Simulation summary

Crystal; Space group; Case; Method; Remark; Result
In4NP2As (010) surface; Cm; 8.0 Å film; PBEsol; -; calculated min. direct gap 0.873 eV
ordered SnTe0.25S1.75; P3m1; -; HISS+SOC; -; calculated energy band gap 1.5 eV
Cd3ZnSe3Te; R3m; neutral Te vacancy, 32-atom cell, from the pure elements; MACE-MPA-0 (machine-learned potential); -; defect formation energy 2.3 eV
Ga4AlAs3Sb2; Cm; neutral As vacancy (next to 1 Al and 3 Ga), 30-atom cell, from the pure elements; vdW-DF; doubtful: it includes the strain energy of another functional's geometry; defect formation energy 2.5 eV
La2Rh2Ga; Cmce; (110) surface, 7.6 Å film; PBEsol; -; electronic DOS in a window of about ±0.2 eV centered on the Fermi energy 0.879 states/eV per atom
ordered ScSe0.5S0.5; P63/mmc; P incorporated on the Se sublattice, 1 in 8; MS-B86bl; doubtful: it includes the strain energy of another functional's geometry; substitution energy E_sub 0.1 eV
GeSi4C; Imm2; neutral C vacancy, 30-atom cell; r2SCAN; -; "average outward displacement of the defect's nearest neighbors -0.057 Å; displacement d_max of the most displaced host atom 0.187 Å"
In3Y10Te3; P-62m; neutral missing Te atom, 32-atom cell, from the pure elements; r²SCAN+SOC; doubtful: it includes the strain energy of another functional's geometry; defect formation energy 4.3 eV